First-principles data

Calculations on ZnC (space group P63/mmc) with r2SCAN+rVV10 yield a lattice constant a of 2.478 Å and a lattice constant c of 19.64 Å.

Calculations on WPd2Ag (space group P4/mmm) with GGA-PBEsol yield a density of states within about 0.4 eV of the Fermi level of 0.534 states/eV per atom.

Calculations on Ag2CuSn (space group Pmmn) with PET-OMat-S (machine-learned potential) yield a volume of 18 Å³ per atom.

Calculations on the Zn2Cd3Se2Te3 (1 0 0) surface (space group Imm2) (8.7 Å thick film) with PBEsol+D3(BJ) (remark: doubtful: it includes the strain energy of another functional's geometry) yield a surface energy of 0.5 J/m².

Calculations on the (1 0 0) surface plane of neptunium (Np) (space group P4/nmm) (9.1 Å thick film) with r²SCAN yield a density of states within about 0.2 eV of the Fermi level of 2.435 states/eV per atom.

With HSE06+D3, we obtain for InSbS2Se (space group P21/m) a mean spacing of the layers of 6.434 Å.

Calculations on the (110) surface of Nb2WMo (space group Fm-3m) (6.8 Å film) with r²SCAN yield a density of states within about 0.2 eV of the Fermi level of 1.011 states/eV per atom.

Calculations on the AuCa2Ge2 (0 1 0) surface (space group C2/m) (4.4 Å thick film) with r2SCAN+SOC yield a density of states within about 0.2 eV of the Fermi level of 0.576 states/eV per atom.

With HSE06, we obtain for a neutral missing S atom (site 6 of 6) in Mo3WS6Te2 (space group Pm) (24-site supercell) a theoretical widest gap near the Fermi level of 0.344 eV and a theoretical gap between filled and empty levels of 0.344 eV.

With r²SCAN, we obtain for a substitutional Ga impurity at the Zn site in InZnCa (space group P31m) (1 of 9 replaced) a density of states within about 0.4 eV of the Fermi level of 0.502 states/eV per atom.

With GGA-PBEsol, we obtain for the Ru3Ca2O8 (1 1 0) surface (space group C2/m) (9.9 Å thick film) a net magnetic moment of 0.0 μB per atom.

With r²SCAN, we obtain for Sr2BaO3 (space group Immm) (remark: doubtful) a hole mass (harmonic mean over directions) of 0.958 m_e.

Calculations on the SrSbS2I (0 1 0) surface (space group P21/m) (7.9 Å thick film) with GGA-PBEsol yield a theoretical smallest direct gap of 1.911 eV.

Calculations on Fe substituting for Cd in rock-salt CdS (space group Fm-3m) (1 in 27) with GGA-PBEsol (remark: doubtful: the moment doesn't fit the electron count, so bands are partly filled on this k-mesh) yield a theoretical gap between filled and empty levels of 0.000 eV.

Experimentally, TlCl (CsCl type, Pm-3m) has a formation enthalpy of -204 kJ/mol. Calculations on TlCl (space group Fm-3m) with r²SCAN yield a formation energy of -1.2 eV per atom.

With r²SCAN, we obtain for V4Li2Na2SeS7 (space group Cm) a formation energy of -1.3 eV per atom.